Computed values

* ScInSi2O7 (space group C2): PBE hole effective mass (harmonic mean over directions) 2.414 mₑ, VRH shear modulus G 65.77 GPa, modulus of elasticity (Hill average) 172.7 GPa, maximum zone-centre phonon frequency ω_max of the modelled cell 1107 1/cm, Voigt-Reuss-Hill Poisson ratio ν_VRH 0.313, polycrystalline longitudinal elastic wave velocity vl 7.697 km/s
* Ru2PtNi (space group Pmmm): optB88-vdW (remark: without LO-TO splitting) top zone-centre optical mode 211 1/cm
* In2GaAs2Sb (space group Imm2), (100) slab, d_slab = 8.6 Å: vdW-DF2 EA 4.11 eV
* MgCuAs (space group P4/nmm), neutral missing As atom, cell size N_atoms = 24: PBEsol density of states within about 0.4 eV of the Fermi energy 0.159 states/eV per atom
* Mn3Pt (space group P63/mmc): PBEsol lattice constant a 5.152 Å, unit cell dimension c 3.998 Å, density ρ 13.01 g cm⁻³, mean NN distance 2.402 Å, separation of the closest pair of atoms 2.345 Å
* NbMo (space group Cmmm), (100) slab, d_slab = 8.1 Å: PBE E_surf 2.97 J/m²
* Mg2Zn3S5 (space group R3m), Sb-for-Mg substitution (site 2 of 2), 1/8 substitution: AM05 net spin magnetic moment per cell 1 Bohr magnetons, max. atomic spin moment ms 0.516 Bohr magnetons
* H4AsF (space group P63mc), O-for-F substitution, 1/6 substitution: PBE energy of substitution 1.48 eV
* FeNiB2 (space group Amm2), neutral B vacancy (site 2 of 2), 24-atom cell, from the pure elements: PET-OMat-S (machine-learned potential) E_form 0.78 eV
* W3NbSe2Te6 (space group Pm), sheet, 2 layers: PBE+D3(BJ) mean NN distance 2.683 Å, out-of-plane distance between the outermost atoms 24.02 Å, avg. interlayer spacing 13.32 Å
* Cd3SeS2 (space group Imm2), (100) slab, d_slab = 10.4 Å: Stillinger-Weber (force field) E_surf 0.87 J/m²
* ilmenite-type MgGeO3 (space group R-3), (0001) slab, d_slab = 4.6 Å: PET-MAD-S 1.6 (machine-learned potential) E_surf 1.14 J/m²